First-principles data

[CCSD(T)//ωB97X-D3(BJ)] Br⁺ fragment ion production via e⁻ + WCl3Br2 → WCl3Br + Br⁺ + 2e⁻ in the gas phase (remark: not checked against measurements; some of this molecule's thresholds have a large triples correction): thermochemical threshold energy at 0 K = 13.75 eV
[ωB97M-V//ωB97X-D3(BJ)] the gas-phase dissociative ionization e⁻ + BCl2(iPr-amd) → BCl(iPr-amd)⁺ + Cl + 2 e⁻, iPr-amd: N,N'-diisopropylacetamidinato (remark: not checked against measurements): thermochemical threshold energy at 0 K = 9.69 eV
[ωB97M-V//ωB97X-D3(BJ)] the gas-phase ion-pair formation e⁻ + MgCl(NEtMe) → MgCl⁻ + NEtMe⁺ (rearranged) + e⁻ (remark: not checked against measurements): thermochemical threshold energy at 0 K = 6.53 eV
[r²SCAN-D4//ωB97X-D3(BJ)] gas-phase dissociative electron attachment e⁻ + PMe2(OiPr) → PMe2⁻ + OiPr (remark: not checked against measurements): thermochemical threshold energy at 0 K = 2.92 eV
[ωB97M-V//ωB97X-D3(BJ)] gas-phase dissociative electron attachment e⁻ + Sc(NEtMe)2(OH) → Sc(NEtMe)2⁻ + OH (remark: not checked against measurements): thermochemical threshold energy at 0 K = 4.99 eV
[CCSD(T)//ωB97X-D3(BJ)] gas-phase dissociative ionization e⁻ + CuCp(CO) → CuCp⁺ + CO + 2 e⁻ (remark: not checked against measurements): thermochemical threshold energy at 0 K = 9.72 eV
[B2GP-PLYP-D3(BJ)//ωB97X-D3(BJ)] e + MoCl5(NiPr2) → NiPr2 + MoCl5+ + 2e (dissociative ionization, gas phase) (remark: not checked against measurements): thermochemical threshold energy at 0 K = 10.06 eV
[CCSD(T)//ωB97X-D3(BJ)] gas-phase dissociative ionization e⁻ + MgCp(SMe) → Mg(SMe)⁺ + Cp + 2 e⁻ (remark: not checked against measurements): thermochemical threshold energy at 0 K = 10.70 eV
[ωB97M-V//ωB97X-D3(BJ)] the gas-phase dissociative electron attachment e⁻ + LaH(OEt)2 → LaH(OEt) + OEt⁻ (remark: not checked against measurements): thermochemical threshold energy at 0 K = 3.27 eV
[B2GP-PLYP-D3(BJ)//ωB97X-D3(BJ)] the gas-phase dissociative electron attachment e⁻ + Sb(SiMe3)Cl2 → SbCl2 + SiMe3⁻ (remark: not checked against measurements): thermochemical threshold energy at 0 K = 1.82 eV
[ωB97M-V//ωB97X-D3(BJ)] gas-phase dissociative electron attachment e⁻ + Co(CO)(NO)(PMe3) → Co(CO)(PMe3) + NO⁻ (remark: not checked against measurements; spin-contaminated): thermochemical threshold energy at 0 K = 1.63 eV
[PBE0-D3(BJ)//ωB97X-D3(BJ)] gas-phase dissociative electron attachment e⁻ + PMe2(SiMe3) → PMe(SiMe3) + CH3⁻ (remark: not checked against measurements): thermochemical threshold energy at 0 K = 3.04 eV